We ran DFT-PBEsol on randomly placed Si vacancies in Ni₃Si (Pm-3m, No. 221) (5.8 per 100 lattice sites, or 23% of the Si sites, begun with parallel moments) and found that its shortest distance from Si to the nearest Si is 3.38 Å, its shortest distance from Si to the nearest Ni is 2.36 Å and its shortest distance from Ni to the nearest Ni is 2.33 Å. When antisite disorder in Cr₃Si (Pm-3n, No. 223) (long-range order parameter 0.75, where 1 is ordered and 0 random, begun with parallel moments) is calculated with DFT-PBEsol, the shortest distance from Si to the nearest Si is 2.44 Å, the shortest distance from Si to the nearest Cr is 2.24 Å and the shortest distance from Cr to the nearest Cr is 2.17 Å.